Ge2Si3 [Cm]
functional: GFN1-xTB (tight binding)
remark: doubtful
me*: 0.31 m0

NiHfO3 [#161]
functional: SevenNet-l3i5 (machine-learned potential)
cell volume per atom: 11.4 Å^3/atom

GePb2C2 [#160]
functional: LDA
formation energy from the elements: 1.04 eV per atom

Na2PtH4 [#139]
functional: MACE-MPA-0 (machine-learned potential)
modulus of rigidity (Hill average): 18.30 GPa
E_Hill: 45.95 GPa
c11: 61.88 GPa
c12: 15.40 GPa
c13: 16.17 GPa
c33: 63.09 GPa

SnPb4SSe4 [I4mm]
functional: r2SCAN+rVV10
remark: doubtful: it includes the strain energy of another functional's geometry
formation energy from the elements: -0.65 eV per atom

GeSi5N8 [Pm], -2.25% biaxial strain in the (100) plane, other dimensions held
functional: LDA
mean nearest-neighbour (NN) spacing: 1.710 Å
distance from germanium to the closest atom in its first coordination shell: 1.761 Å
largest Ge–ligand distance in the first coordination shell: 1.804 Å

MgCd3O4 [#8]
functional: PBE
computed Eg: 0.36 eV

InP, +3.6% shear strain between [110] and [001]
functional: PBE
computed Eg: 0.33 eV
expt.: unstrained InP (cubic (-43m), F-43m): band gap = 1.35 eV